DFT results

PBEsol ΔSCF on r2SCAN+rVV10 geometries gives an O atom (in C2H4O; bonded to C, and to Si of the surface) of reacted MeCHO (turned into C2H5O2 (with OH from the slab, on Si)) on α-cristobalite SiO2 (101) with silanol number α_OH = 4.9 nm⁻² (single silanols) (coverage 0.61 per nm²) (remark: not checked against measurements; other products may be lower) a core-level O 1s binding-energy shift (relative to O bonded to C in gaseous MeCHO) of -0.66 eV. LAK ΔSCF on r2SCAN geometries gives an O atom (neighbours Ga at 1.82 Å (which has 4 O), In at 2.10 Å (3 O), In at 2.13 Å (5 O); 2.24 Å from the defect) at an O vacancy holding one H (charge -1; as H on metal; the missing O was bonded to 2 In and 1 Ga; nearest metals Ga at 1.7 Å, In at 2.3 Å, In at 2.4 Å, Ga at 3.1 Å and In at 3.2 Å) in a-InGaO (In:Ga = 1:1) (remark: not checked against measurements; a learned potential made the glass; metals trap two of the electrons, and in HSE06 such forms are almost never as stable as charge +1; without the cell's charged background, about 0.2 eV higher per unit of positive charge) an O 1s core-level binding energy shift relative to the O average in the defect-free film of -0.64 eV. HSE06 ΔSCF predicts that an O atom (bonded to 2 Si at 1.66 Å with an angle of 118°; 2.6 Å from the defect's centre; 0.9 Å into the amorphous SiO2 from the interface at the Si face (0001) of 4H-SiC) at an O vacancy (charge 0; 0.9 Å into the amorphous SiO2 from the interface at the Si face (0001) of 4H-SiC) in a stack of nitrided SiO2 film on the polar 4H-SiC surfaces (remark: atoms' shifts narrowly missed their lab check; one small model of the interface) has an oxygen 1s binding energy minus its average over the interior of the amorphous SiO2 lacking the defect of -0.92 eV. HSE06 ΔSCF on r2SCAN geometries predicts that Hf on Sn's site in rutile SnO2 (P42/mnm) (charge 0, atom: O with 2 Sn at 2.05 to 2.07 Å and 1 Hf at 2.08 Å, 2.1 Å from the defect) (remark: such values missed their lab check) has an O 1s core-level shift relative to the perfect crystal of -0.14 eV. LAK ΔSCF on r2SCAN geometries predicts that an O atom (neighbours Zn at 1.96 Å (which has 4 O), Zn at 2.04 Å (5 O), Zn at 2.06 Å (4 O), Zn at 2.09 Å (4 O), In at 2.63 Å (5 O); 3.93 Å from the defect) at an O vacancy holding one H (charge -1; as H on metal; the missing O was bonded to 4 In; nearest metals In at 1.9 Å, In at 2.2 Å, In at 2.3 Å, In at 2.7 Å and Zn at 2.9 Å) in amorphous In-Zn oxide (In:Zn = 1:2) (remark: not checked against measurements; a learned potential made the glass; it may ionize in a larger cell; metals trap two of the electrons, and in HSE06 such forms are almost never as stable as charge +1; without the cell's charged background, about 0.2 eV higher per unit of positive charge) has an O 1s core-level binding energy shift relative to the O average in the defect-free film of 0.01 eV. RPBE ΔSCF on r2SCAN+rVV10 geometries predicts that an O atom (in O3Ru; bonded to Ru, and to Al and Ru of the surface) of reacted RuO4 (split into O2Ru (on Al and Ru) and 2 × O (on Al and Ru)) on clean RuAl(110) surface (coverage 1.00 per nm²) (remark: not checked against measurements; other products may be lower) has an O 1s binding energy shift relative to O bonded to Ru in gas-phase RuO4 (work function of the adsorbate-free surface added) of -4.55 eV. PBEsol ΔSCF on r2SCAN geometries predicts that C on B's site next to O on N's site in BN (F-43m) (charge 0, atom: O with 3 B at 1.51 Å, part of the defect) (remark: such values missed their lab check) has an O 1s binding energy minus that of oxygen substituting for nitrogen in charge state +1 of -2.10 eV. r2SCAN ΔSCF on HSE06 geometries gives an O atom (bonded to 3 La at 2.29 to 2.63 Å; 2.4 Å into the amorphous La2O3 from the interface) in a stack of amorphous La2O3 on amorphous SiO2 (remark: atoms' shifts narrowly missed their lab check; one small model of the interface) an O 1s CLS vs. mean BE inside a-La2O3 of 0.02 eV. r2SCAN ΔSCF on r2SCAN+rVV10 geometries gives an O atom (in CH3O3S, which has no bond to the surface; bonded to S; accepting an H bond from N; one of 3 alike) of reacted MeSO3H (split into CH3O3S (with no bond to the surface) and H (on N)) on NH2/NH-terminated β-Si3N4(0001) with 6.0 NH2 nm⁻² and 6.0 NH nm⁻² (coverage 0.67 per nm²) (remark: not checked against measurements; other products may be lower) a chemical shift ΔE_b of the O 1s photoelectron line against S-bonded O in methanesulphonic acid vapour of -3.09 eV, an initial-state part of the O 1s shift (relative to O bonded to S in gaseous MeSO3H) of -1.74 eV and a final-state (screening) part of the O 1s shift (relative to O bonded to S in gaseous MeSO3H) of -1.35 eV. LAK ΔSCF on r2SCAN geometries predicts that an O atom (neighbours Ga at 1.95 Å (which has 5 O), Ga at 2.11 Å (4 O), In at 2.15 Å (5 O), In at 2.22 Å (5 O); 2.49 Å from the defect) at an O vacancy holding two H (charge 0; as two H on metals; the missing O was bonded to 3 In and 1 Ga; nearest metals Ga at 1.9 Å, In at 2.2 Å, In at 2.3 Å, In at 2.5 Å and In at 3.4 Å) in a-InGaO (In:Ga = 2:1) (remark: not checked against measurements; a learned potential made the glass) has an O 1s core-level binding energy shift relative to the O average in the defect-free film of 0.12 eV. r2SCAN ΔSCF on r2SCAN+rVV10 geometries gives an O atom (in C6H15O3Si; bonded to C and Si, and to Mo of the surface) of reacted Si(OEt)4 (split into C6H15O3Si (on Mo and O) and C2H5O (on Mo)) on (110) surface of molybdenum with a 2×1 superstructure of oxygen in threefold hollows at half-monolayer coverage (coverage 0.89 per nm²) (remark: not checked against measurements; other products may be lower) a core-level O 1s binding-energy shift (relative to O bonded to C and Si in gaseous Si(OEt)4, after adding the adsorbate-free surface's work function) of 0.27 eV, an initial-state part of the O 1s shift (relative to O bonded to C and Si in gaseous Si(OEt)4, after adding the adsorbate-free surface's work function) of 2.56 eV and a final-state (screening) part of the O 1s shift (relative to O bonded to C and Si in gaseous Si(OEt)4, after adding the adsorbate-free surface's work function) of -2.29 eV. HSE06 ΔSCF predicts that an O atom (bonded to 1 H at 0.96 Å and 1 Si at 1.60 Å with an angle of 121°; 7.5 Å into the amorphous SiO2 from the interface) in a stack of SiO2 on Si(001) (model 4) (remark: atoms' shifts narrowly missed their lab check; one small model of the interface) has an O 1s CLS vs. mean BE inside a-SiO2 of 0.05 eV. r2SCAN ΔSCF predicts that an O atom (neighbours Ga at 1.87 Å (which has 4 O), Zn at 2.09 Å (4 O), In at 2.15 Å (5 O), In at 2.27 Å (6 O); 2.25 Å from the defect) at an O vacancy (charge +2; the missing O was bonded to 2 In, 1 Ga and 1 Zn; nearest metals In at 2.0 Å, Zn at 2.1 Å, Ga at 2.3 Å, In at 2.8 Å and In at 2.8 Å) in amorphous InGaZnO4 (cooled at 3 K/ps) (remark: not checked against measurements; a learned potential made the glass; includes a lasting rearrangement of the glass; without the cell's charged background, about 0.2 eV higher per unit of positive charge) has an O 1s core-level binding energy shift relative to the O average in the defect-free film of 0.04 eV. r2SCAN ΔSCF on r2SCAN+rVV10 geometries predicts that an O atom (bonded to H and C, and to Hf of the surface; donating an H bond to O) of intact adsorbed acetylacetone (enol) on clean (001) face of HfO2 in the monoclinic phase (coverage 0.95 per nm²) (remark: not checked against measurements; the surface is metastable, as it has a lower form; at best metastable, as a reacted form is lower; a bond of the surface opens) has a core-level O 1s binding-energy shift (relative to O bonded to H and C in gaseous Hacac) of -0.23 eV, an initial-state part of the O 1s shift (relative to O bonded to H and C in gaseous Hacac) of 1.05 eV and a final-state (screening) part of the O 1s shift (relative to O bonded to H and C in gaseous Hacac) of -1.28 eV. PBEsol ΔSCF on r2SCAN+rVV10 geometries gives an O atom (in C5H6OZr; bonded to H and Zr, and to Zr of the surface) of the adsorbed product of the step (O)2Zr(C5H5)(NMe2)* + H2O → (O)2Zr(C5H5)(OH)* + HNMe2 (earlier: ZrCp(NMe2)3 binds at O-H and loses NMe2 as HNMe2, then the grafted group loses NMe2 as HNMe2 to another O-H) on hydroxylated (-111) surface of monoclinic ZrO2 with 4.5 bridging OH groups per nm² (coverage 0.75 per nm²) (remark: not checked against measurements; the product may have lower forms) a XPS chemical shift of O 1s vs. O bonded to 2 H in H2O(g) of -4.03 eV. PBEsol ΔSCF on HSE06 geometries predicts that an O atom (bonded to 2 Si at 1.61 to 1.63 Å with an angle of 135°; 2.6 Å into the amorphous SiO2 from the SiO2/HfO2 interface nearest the channel's lower face) in a stack of HfO2/SiO2 on Si(110) (remark: atoms' shifts narrowly missed their lab check; one small model of the interface) has an O 1s binding energy minus its mean inside the amorphous SiO2 on the top side of the channel of 0.17 eV, an O 1s core-level shift in the initial-state approximation, relative to the average for atoms inside the amorphous SiO2 covering the top face of the channel of 0.05 eV and a final-state shift ΔE_final(O 1s) from the mean line inside the a-SiO2 on the upper channel surface of 0.12 eV. r2SCAN ΔSCF on HSE06 geometries gives an O atom (bonded to 3 Al at 1.77 to 1.91 Å; 2.4 Å from the defect's centre; 2.8 Å into the amorphous Al2O3 from the interface at the Ga face (0001) of GaN) at an O vacancy (charge 0; 0.8 Å into the amorphous Al2O3 from the interface at the Ga face (0001) of GaN) in a stack of Al2O3-covered GaN(0001) (remark: atoms' shifts narrowly missed their lab check; one small model of the interface; the glass has partly ordered) an O 1s core-level shift (CLS) referenced to the same atom in the defect-free cell of 0.11 eV. r2SCAN ΔSCF gives an O atom (neighbours Zn at 2.03 Å (which has 3 O), Zn at 2.04 Å (4 O), In at 2.19 Å (5 O), In at 2.23 Å (6 O); 2.52 Å from the defect) at interstitial H (charge -1; as H on metal; nearest metals Zn at 1.7 Å, In at 2.0 Å, Ga at 2.7 Å, In at 3.2 Å and In at 3.3 Å) in In-Ga-Zn oxide (amorphous, 2:1:1 metal atomic ratio) (remark: not checked against measurements; a learned potential made the glass; usually not the lowest form at this charge; without the cell's charged background, about 0.2 eV higher per unit of positive charge) an O 1s core-level binding energy shift relative to the O average in the defect-free film of -0.84 eV. PBEsol ΔSCF on HSE06 geometries gives an O atom (bonded to 2 Si at 1.61 to 1.62 Å with an angle of 129°; 4.8 Å from the defect's centre; 6.1 Å into the amorphous SiO2 from the interface) at interstitial H (charge -1; 5.2 Å into the amorphous SiO2 from the interface) in a stack of layer of (001)-oriented m-HfO2 with an amorphous SiO2 underlayer (remark: atoms' shifts narrowly missed their lab check; one small model of the interface) an O 1s core-level shift (CLS) referenced to the same atom in the defect-free cell of -0.51 eV, an initial-state contribution to the O 1s core-level shift relative to the same atom without the defect of -0.50 eV and a final-state (screening) contribution to the O 1s binding energy shift relative to the same atom in the defect-free structure of -0.01 eV. PBEsol ΔSCF on HSE06 geometries predicts that an O atom (bonded to 3 Hf at 2.05 to 2.14 Å; 3.8 Å from the defect's centre; 4.1 Å into the amorphous HfO2 from the interface) at interstitial H (charge -1; 4.2 Å into the amorphous HfO2 from the interface) in a stack of a-HfO2/a-Al2O3 stack (remark: atoms' shifts narrowly missed their lab check; one small model of the interface; includes a wider rearrangement of the stack) has an O 1s core-level shift (CLS) referenced to the same atom in the defect-free cell of -0.01 eV, an initial-state contribution to the O 1s core-level shift relative to the same atom without the defect of -0.03 eV and a final-state (screening) contribution to the O 1s binding energy shift relative to the same atom in the defect-free structure of 0.02 eV. r2SCAN ΔSCF on r2SCAN+rVV10 geometries predicts that an O atom (bonded to C, and to Si of the surface) of intact adsorbed Mo(CO)6 on Si-terminated bare CoSi2(111) surface (outermost trilayer Si-Co-Si) (coverage 0.91 per nm²) (remark: not checked against measurements; at best metastable, as a reacted form is lower) has a shift in oxygen 1s binding energy, referred to the vacuum level by adding the adsorbate-free surface's work function, from that of oxygen bonded to carbon in molybdenum hexacarbonyl vapor of -2.49 eV, an initial-state part of the O 1s shift (relative to O bonded to C in gaseous hexacarbonylmolybdenum, after adding the adsorbate-free surface's work function) of 0.17 eV and a final-state (screening) part of the O 1s shift (relative to O bonded to C in gaseous hexacarbonylmolybdenum, after adding the adsorbate-free surface's work function) of -2.66 eV. LAK ΔSCF on r2SCAN geometries predicts that an O atom (neighbours Zn at 1.92 Å (which has 4 O), In at 2.15 Å (6 O), In at 2.18 Å (6 O), In at 2.26 Å (6 O)) in a-InZnO (In:Zn = 1:1) (defect-free, quenched sample 4) (remark: not checked against measurements; a learned potential made the glass) has an O 1s core-level binding energy shift relative to the O average in the defect-free film of -0.36 eV. HSE06 ΔSCF on r2SCAN geometries gives an O atom (of a hydroxyl; neighbours Ga at 1.86 Å (which has 5 O), Zn at 2.17 Å (4 O), Zn at 2.28 Å (4 O); H at 0.993 Å; 0.99 Å from the defect) at interstitial H (charge -1; as a hydroxyl; nearest metals Ga at 2.4 Å, Zn at 2.5 Å, Zn at 2.5 Å, Zn at 2.6 Å and Zn at 3.0 Å) in a-GaZnO (Ga:Zn = 1:2) (remark: a learned potential made the glass; it may ionize in a larger cell; metals trap two of the electrons, and in HSE06 such forms are almost never as stable as charge +1; without the cell's charged background, about 0.2 eV higher per unit of positive charge) an O 1s core-level binding energy shift relative to the O average in the defect-free film of 0.28 eV. r2SCAN ΔSCF predicts that an O atom (neighbours Zn at 1.96 Å (which has 4 O), In at 2.17 Å (6 O), In at 2.26 Å (6 O), In at 2.28 Å (6 O)) in In-Ga-Zn oxide (amorphous, 5:1:3 metal atomic ratio) (defect-free, quenched sample 1) (remark: not checked against measurements; a learned potential made the glass) has an O 1s core-level binding energy shift relative to the O average in the defect-free film of -0.03 eV. HSE06 ΔSCF gives an O atom (bonded to 3 Al at 1.79 to 1.81 Å; 2.8 Å from the defect's centre; 1.5 Å into the amorphous Al2O3 from the interface) at an O vacancy with added N (charge -1; 0.1 Å into the amorphous InGaZnO4 from the interface) in a stack of a-Al2O3/a-InGaZnO4 stack (remark: atoms' shifts narrowly missed their lab check; one small model of the interface; includes a wider rearrangement of the stack) an O 1s core-level shift (CLS) referenced to the same atom in the defect-free cell of -0.47 eV. r2SCAN ΔSCF predicts that Al on Zr's site next to Al on Zr's site in HfZrO4 (Pc) (polar orthorhombic phase, Hf and Zr in alternate (001) planes, charge -2, atom: O with 1 Al at 1.85 Å and 2 Hf at 2.01 to 2.13 Å, 1.8 Å from the defect) (remark: such values missed their lab check) has an O 1s binding energy shift with respect to the corresponding site in the pristine bulk of -1.04 eV, an O 1s binding energy minus its site-averaged value in the defect-free lattice of -0.82 eV, an O 1s initial-state CLS vs. the equivalent site in defect-free bulk of -1.29 eV and a ΔE_B(O 1s) due to final-state effects (vs. the same site in the pristine host) of 0.25 eV. LAK ΔSCF on r2SCAN geometries predicts that an O atom (neighbours Ga at 1.85 Å (which has 4 O), In at 2.15 Å (6 O), In at 2.18 Å (6 O); 3.21 Å from the defect) at an O vacancy (charge 0; the missing O was bonded to 2 In and 1 Ga; nearest metals Ga at 1.6 Å, In at 1.9 Å, In at 2.6 Å, In at 3.5 Å and In at 3.7 Å) in In-Ga-Zn oxide (amorphous, 3:1:1 metal atomic ratio) (remark: not checked against measurements; a learned potential made the glass; it may ionize in a larger cell) has an O 1s core-level binding energy shift relative to the O average in the defect-free film of 0.52 eV. r2SCAN ΔSCF gives a Bi-on-Al substitution in alpha-Al2O3 (charge 0, atom: O with 4 Al at 1.87 to 2.05 Å, 3.1 Å from the defect) (remark: such values missed their lab check) an O 1s core-level shift relative to the perfect crystal of 0.02 eV, an initial-state O 1s binding-energy shift with respect to the pristine crystal of 0.21 eV and a final-state term of the O 1s CLS (referenced to the defect-free bulk) of -0.19 eV. PBEsol ΔSCF on HSE06 geometries gives an O atom (bonded to 2 Si at 1.63 to 1.65 Å with an angle of 146°; 0.3 Å into the amorphous SiO2 from the interface) in a stack of amorphous SiO2 on rutile SnO2(101) (remark: atoms' shifts narrowly missed their lab check; one small model of the interface; includes this model's interface dipole) a core-level O 1s binding-energy shift (relative to the mean line inside the rutile SnO2) of 1.31 eV, an initial-state part of the O 1s shift (relative to the mean line inside the rutile SnO2) of 0.07 eV and a final-state (screening) part of the O 1s shift (relative to the mean line inside the rutile SnO2) of 1.24 eV. HSE06 ΔSCF on r2SCAN geometries predicts that an O atom (neighbours Zn at 1.92 Å (which has 4 O), Zn at 1.94 Å (4 O), Zn at 1.96 Å (4 O), Zn at 2.02 Å (4 O)) in amorphous In-Zn oxide (In:Zn = 1:5) (defect-free, quenched sample 2) (remark: not checked against measurements; a learned potential made the glass) has an O 1s core-level binding energy shift relative to the O average in the defect-free film of 0.19 eV. r2SCAN ΔSCF predicts that an O atom (neighbours Ga at 1.85 Å (which has 4 O), Ga at 1.94 Å (5 O), Ga at 2.01 Å (5 O)) in amorphous Ga-Zn oxide (Ga:Zn = 1:1) (defect-free, quenched sample 2) (remark: not checked against measurements; a learned potential made the glass) has an O 1s core-level binding energy shift relative to the O average in the defect-free film of -0.03 eV. HSE06 ΔSCF gives an O atom (bonded to 2 Si at 1.62 to 1.64 Å with an angle of 154°; 6.2 Å into the amorphous SiO2 from the interface) in a stack of amorphous SiO2 on β-Ga2O3(-201) (remark: atoms' shifts narrowly missed their lab check; one small model of the interface; includes this model's interface dipole) an O 1s CLS vs. the average BE in the β-Ga2O3 interior of 1.59 eV.